formula	space group	case	theory	remark	result
gaseous RhCp(OH2)	-	name: aqua(cyclopentadienyl)rhodium	ωB97M-V//ωB97X-D3(BJ)	-	change in the cation's energy on relaxing from the neutral's geometry -0.36 eV; change in the anion's energy on relaxing from the neutral's geometry (the anion is in loosely held pieces) -0.26 eV
gas-phase dissociative electron attachment e⁻ + SbH2(NMe2) → SbH2⁻ + NMe2	-	-	B2GP-PLYP-D3(BJ)//ωB97X-D3(BJ)	not checked against measurements	thermochemical threshold energy at 0 K 0.81 eV
atomic H on Si-precovered Ir(111) (15.5 Si/nm²)	-	1.61 nm² cell	RPBE//rev-vdW-DF2	the same calculation in rev-vdW-DF2 missed its lab check on clean surfaces; the clean surface's cell may differ in width	change in adsorption energy from the clean surface (positive if weaker) 0.47 eV
C interstitial solute at the 22° (10 9̄ 1̄ 7)/(5 1̄1 6 7) asymmetric GB in hcp-Ru	-	site ranked 3 of 101 from the most stable by a learned potential, 0.84 solute atoms per nm²	PBEsol + Landauer transport	the same calculation in r2SCAN missed its lab check on pure metals' clean boundaries	specific resistance added to the clean boundary's -0.013 fΩ m²; specific resistance 0.654 fΩ m²; mean electron reflection probability (incident from the (10 -9 -1 7) grain) 50.2 %; mean electron reflection probability (incident from the (5 -11 6 7) grain) 51.4 %; Landauer conductance per area 0.7771 ×10¹⁵ S/m²
bare TiN(100) versus amorphous SiO2 with 4.1 OH per nm²	-	initial uptake of bis(cyclopentadienyl)ruthenium after the inhibitor acetylacetone (enol) (100 Pa; a layer with a one-molecule gap in each cell wherever it stays), precursor at 10 Pa	transition-state theory on r²SCAN+rVV10 (no better than guessing on published processes)	this method missed its lab check on sticking probabilities; first steps on ideal surfaces, not a film's selectivity; one patch of a glass that a learned potential made; the limits are for a further step that takes 1 s or no time; the slab has a lower form; this approach missed its lab check on selectivity; uptake on TiN(100) may be too low	lower limit of log10 of the uptake rate on TiN(100) over that on SiO2 (150 °C) -12.3; lower limit of log10 of the uptake rate on TiN(100) over that on SiO2 (250 °C) -13.1; lower limit of log10 of the uptake rate on TiN(100) over that on SiO2 (350 °C) -13.7; upper limit of log10 of the uptake rate on TiN(100) over that on SiO2 (150 °C) -5.3; upper limit of log10 of the uptake rate on TiN(100) over that on SiO2 (250 °C) -5.1; upper limit of log10 of the uptake rate on TiN(100) over that on SiO2 (350 °C) -4.9
monoclinic Ga₂O₃	-	native oxygen interstitial, charge +1, spin 1/2, about C1 symmetry, nucleus: Ga with 4 O at 1.79 to 2.05 Å, 2.39 Å from the atom with the most spin	r²SCAN on HSE06 geometries	-	quadrupole coupling eQVzz/h of ⁶⁹Ga 74.5 MHz; net spin on the atom (in its Voronoi cell) -0.002 electrons
Cu	-	substitutional gold impurity	PBEsol	this method missed its lab check	change in formation energy at a hydrostatic volume change of -1.5% 108 meV; change in formation energy at a hydrostatic volume change of +1.5% -101 meV; change in formation energy at -2% biaxial strain in the (111) plane 198 meV; change in formation energy at +2% biaxial strain in the (111) plane -161 meV; change in formation energy at -1% strain under uniaxial stress along [100] 13 meV; change in formation energy at +1% strain under uniaxial stress along [100] -12 meV
aqueous Si(OH)-NH at a corner of the cage Si4(NH)6, whose other corners bear H	-	before any attack on the bond shown by the dash	B3LYP-D4/C-PCM	-	Si-N distance (bond to the leaving group) 1.742 Å
ZrO₂ in the tetragonal P42/nmc structure with Sc replacing 6.25% of the cations and F replacing 3.12% of the anions	-	stress-free, one quasi-random Zr30Sc2O62F2 cell	LDA	the same calculation in r2SCAN+rVV10 missed its lab check	energy relative to the polar Pca21 phase 16.5 meV per formula unit
reaction SiCl₂CH₃* → CH₃* + SiCl₂* on Ru/Si-terminated CsCl-type RuSi(110)	-	-	RPBE//rev-vdW-DF2	-	activation barrier from the adsorbed reactant 1.21 eV
polar o-phase (Pca21) HfO₂ (001) film with 6 layers of metal ions and vacuum on both sides	-	polar axis c, 1×2 cell, with 3 × (OH⁻ added on the positive face and H⁺ added on the negative face) per 52 Å² cell	r²SCAN+rVV10	not checked against measurements	mean bond length of OH bound to 2 cations (at the polarization's negative face) 2.19 Å; mean Bader charge of OH bound to 2 cations (at the polarization's negative face) -0.68 e
decomposition of chemisorbed or physisorbed Ti(NH₂)F to surface-bound Ti(NH)F and H on N/Ti-terminated TiN(100)	-	-	optB88-vdW//rev-vdW-DF2	the same calculation in rev-vdW-DF2 missed its lab check; the barrier may be too low, as DFT didn't follow the whole path	activation barrier from the adsorbed reactant 0.85 eV
α-cristobalite SiO₂(101) surface with 4.9 single silanol groups per nm²	-	band of the rock of NH2 bonded to Mo (one mode per cell) at the reacting site after the step O-MoCl4* + NH3 → O-MoCl3(NH2)* + HCl (earlier: MoCl5 binds at O-H and loses Cl as HCl), 1.6 nm² cell	rev-vdW-DF2	not checked against measurements; the product may have lower forms	infrared intensity (per cell, field normal to the surface) 1.0 km/mol
amorphous In-Ga-Zn oxide (In:Ga:Zn = 10:1:1)	-	O atom (bonded to 2 In and 1 Zn at 1.93 to 2.15 Å), defect-free, quenched sample 3	r2SCAN	such values missed their lab check; a learned potential made the glass	quadrupole coupling C_Q of ¹⁷O 3.42 MHz; field-gradient asymmetry η 0.58
zinc-blende AlN co-doped with 2.08% Zn on the cation sublattice and 2.08% O on the anion sublattice	-	stress-free, one quasi-random Al47ZnN47O cell	r²SCAN+rVV10	-	effective coordination number of Al 4.0; mean bond length of Al 1.889 Å; effective coordination number of Zn 3.6; mean bond length of Zn 1.992 Å; effective coordination number of N 4.0; mean bond length of N 1.890 Å
wurtzite AlN	P63mc	interstitial Pd, in the lowest form on its migration path	r2SCAN	not checked against measurements	lowest principal value of the elastic dipole (positive if it expands the crystal) (charge 0) 20.1 eV; middle principal value of the elastic dipole (positive if it expands the crystal) (charge 0) 21.4 eV; highest principal value of the elastic dipole (positive if it expands the crystal) (charge 0) 26.2 eV
NiSi	Pnma	native nickel interstitial, in an open site, not as a dumbbell, lowest such form found	PBEsol + dilute-defect thermodynamics	not checked against measurements	effective (Arrhenius) formation energy at 300 °C (stoichiometric crystal) 1.31 eV; effective (Arrhenius) formation energy at 300 °C (0.2 at.% excess Ni) 0.45 eV; effective (Arrhenius) formation energy at 300 °C (0.2 at.% excess Si) 2.53 eV
parallel bilayer of InSe in AbbA AbbA stacking	-	at -2% biaxial strain, sites lettered from the bottom, anions in capitals	r²SCAN+rVV10	not checked against measurements	energy relative to AbbA BccB stacking 77.47 meV per unit cell; interlayer spacing between the facing atomic planes 3.869 Å
amorphous InGaZnO4	-	O atom (bonded to 3 In and 1 Zn; 2.83 Å from the defect) at an O vacancy holding one H (charge +1; as H on metal; the missing O was bonded to 2 In and 2 Zn; nearest metals Zn at 1.9 Å, In at 2.0 Å, In at 2.4 Å, Zn at 2.5 Å and Zn at 3.8 Å)	r2SCAN	such values missed their lab check; a learned potential made the glass; the sign means little, as η is near 1	quadrupole coupling C_Q of ¹⁷O 2.94 MHz; field-gradient asymmetry η 0.93
gas-phase fragmentation of the SbCl₂I⁻ anion to SbClI⁻ and atomic chlorine	-	-	ωB97M-V//ωB97X-D3(BJ)	not checked against measurements; a ground state's spin is unsure	dissociation energy at 0 K 3.33 eV
clean Si(111)-2×2 with adatoms	-	band of the antisymmetric Si-H stretch of SiH2 bonded to Cl and Si (one mode per cell) at the reacting site after the step SiH2Cl2(g) → SiH2Cl* + Cl* (at an adatom and the nearest rest atom (bare Si and bare Si)), 1.5 nm² cell	r²SCAN+rVV10	not checked against measurements; this method's intensities are noisy on Si and Ge, and weak ones by twofold or more; the product may have lower forms	infrared intensity (per cell, field normal to the surface) 0.7 km/mol
tetragonal polymorph of ZrO₂ (P42/nmc)	-	clamped to the polar phase's (001) plane at 0% biaxial strain, in its own lowest orientation	LDA	the same calculation in r2SCAN+rVV10 missed its lab check	mean static permittivity (at fixed strain) 45.2; static permittivity normal to the film (at fixed strain, with its fourfold axis in the film's plane) 58.3; lowest principal static permittivity (at fixed strain) 19.4; middle principal static permittivity (at fixed strain) 57.9; highest principal static permittivity (at fixed strain) 58.3
Al₂Cu	I4/mcm	self-supporting film (orientation (110), thickness 1.84 nm), 17 atomic layers, both faces Al-terminated and cut 1.35 Å above the next Al layer, with 4.9 F atoms/nm² adsorbed in an ordered layer on the top face, 300 K, current along [001]	r2SCAN	not checked against measurements	ballistic conductance per width 14.2 G₀/nm; ballistic conductance per cross-sectional area 0.597 ×10¹⁵ S/m²; ratio to the bulk's ballistic conductance per area 0.536; ratio to the bulk's conductivity (at the same constant relaxation time) 0.360; ratio to the clean film's ballistic conductance (along the same crystal direction) 0.727
amorphous Al2O3 with 7.2 OH per nm²	-	reaction O-H* + APTES → O-Si(OEt)2(C3H8N)* + EtOH (APTES = (3-aminopropyl)triethoxysilane), 1.11 nm² cell, gas at 10 Pa	transition-state theory on HSE06-D3(BJ)//r²SCAN+rVV10	r2SCAN+rVV10 missed its lab check on sticking probabilities; crowded by its periodic images; one patch of a glass that a learned potential made; the slab has a lower form	Arrhenius activation energy of the reaction from the adsorbed state (250 °C) 1.18 eV; log10 of the rate constant of the reaction from the adsorbed state in s⁻¹ (250 °C) 0.6; log10 of the reverse rate constant in s⁻¹ (250 °C) -4.1; log10 of the reaction probability per collision (250 °C) -0.1
rhombohedral FOY	-	substitutional phosphorus impurity at the fluorine site, with the pure elements as reservoirs	r²SCAN with HSE06 band edges	not checked against measurements	formation energy with Fermi level in mid gap 9.85 eV; most stable charge with Fermi level in mid gap 2 e
the gas-phase reaction Ru(dmpd)2 + Si(NH2)4 → Ru(NHSi(NH2)3)(dmpd) + Hdmpd	-	second reactant: a molecular model of an amino group; surface modeled: silicon nitride; Hdmpd: 2,4-dimethyl-1,3-pentadiene, dmpd: 2,4-dimethylpentadienyl	ωB97X-D3(BJ)	-	H-C distance (new bond in the second product) 1.10 Å; H-C Mayer bond order (new bond in the second product) 0.96
reaction SnCl₃(NCO)(g) + e⁻ → SnCl₃⁺(g) + NCO(g) + 2e⁻	-	-	B2GP-PLYP-D3(BJ)//ωB97X-D3(BJ)	not checked against measurements	thermochemical threshold energy at 0 K 12.27 eV
dangling bond on a Ga atom back-bonded to two As and one O, near the interface between Al₂O₃ and In₀.₅Ga₀.₅As(001) terminated by cations	-	0.5 Å into the In0.5Ga0.5As from interface 2, the lower cation-terminated (001) face of In0.5Ga0.5As against Al2O3, total charge 0, reaction: among the atoms of Ga• + HF, a step that breaks In-As, In-F, Al-O and O-H and forms Ga-F, In-H and Al-F	HSE06 + transition-state theory with a kT/h prefactor	one path at one site in one model; a more direct path may be much lower; the products have a lower arrangement; not checked against measurements	log10 of the zero-point-corrected reverse rate per second (at 125 °C) 9.6; log10 of the zero-point-corrected reverse rate per second (at 400 °C) 11.2
a free-standing (001) film of 6 cation layers cut from anatase (I41/amd) TiO2	-	2×2 cell, with 3 NH3 taken up on each face per 57 Å² cell	r²SCAN+rVV10	not checked against measurements	surface energy (mean of both faces, relative to the crystal and free NH3 at 0 K) 0.53 J/m²
amorphous indium zinc oxide with an atomic In:Zn ratio of 2:1	-	O atom (bonded to 4 In; 2.81 Å from the defect) at interstitial H (charge -1; as H on metal; nearest metals Zn at 1.7 Å, In at 2.0 Å, Zn at 2.7 Å, In at 2.8 Å and In at 3.2 Å)	r2SCAN	such values missed their lab check; a learned potential made the glass; usually not the lowest form at this charge	quadrupole coupling C_Q of ¹⁷O -2.35 MHz; field-gradient asymmetry η 0.11
an N vacancy near the interface of pseudomorphic Al0.25Ga0.75N on GaN(0001)	-	4.1 Å into the Al0.25Ga0.75N from interface 2, the N face, (000-1), of GaN against Al0.25Ga0.75N, at a site bonded to 1 Al + 3 Ga	HSE06	one site in one model; this method missed its lab check	isotropic Ga-69 hyperfine coupling of the atom with the most spin (charge state 0) 1339.0 MHz
wurtzite AlN with Ca on 4.17% of the cation sites and V on 2.08% of the cation sites	-	stress-free, one quasi-random Al45Ca2VN48 cell	HSE06 on r²SCAN+rVV10 geometries	this method missed its lab check	calculated band gap (counting any defect levels) 2.52 eV